Simulation summary

Cr4Ru (I4/m), -3% biaxial strain in the (100) plane
functional: r²SCAN
remark: doubtful
first-shell Ru bond distance (max.): 2.824 Å

RuAl2 (Fddd), +3.6% uniaxial strain along [010]
functional: HSE
first-shell Ru bond distance (max.): 2.727 Å
average lateral strain: -0.579 %

Ru3Ga2B2 (Cmmm), +3.6% uniaxial strain along [001]
functional: r²SCAN
first-shell Ru bond distance (max.): 2.558 Å
average lateral strain: -1.351 %

Ru7Pt (Fmm2, No. 42)
functional: r²SCAN
first-shell Ru bond distance (max.): 2.735 Å

Ti5TaRu6 (Cmmm), -1% biaxial strain in the (100) plane
functional: r²SCAN
first-shell Ru bond distance (max.): 2.686 Å
strain along the (100) plane normal: 0.846 %

La8IrRuZn6 (Cmmm, No. 65)
functional: r²SCAN
first-shell Ru bond distance (max.): 3.159 Å

Tl2RuCl2Br4 (C2/m, No. 12), -1.5% (010) biaxial strain
functional: r²SCAN
first-shell Ru bond distance (max.): 2.510 Å
strain along the (010) plane normal: 1.705 %

RuCo4Al5 (Cmmm, No. 65), -1.6% (001) biaxial strain
functional: r²SCAN
first-shell Ru bond distance (max.): 2.502 Å
strain along the (001) plane normal: 1.153 %

Ru3Co2Rh3 (Pmm2, No. 25), under 5 GPa pressure
functional: GGA-PBEsol
first-shell Ru bond distance (max.): 2.652 Å
ΔV/V: -1.617 %

RuPt4NiSi4 (Amm2, No. 38), uniaxial strain ε = -0.5% along [100]
functional: r²SCAN
first-shell Ru bond distance (max.): 2.754 Å
average lateral strain: 0.213 %

Rh3Ru5 (P2/m, No. 10), under 2 GPa pressure
functional: r²SCAN
first-shell Ru bond distance (max.): 2.690 Å
ΔV/V: -0.621 %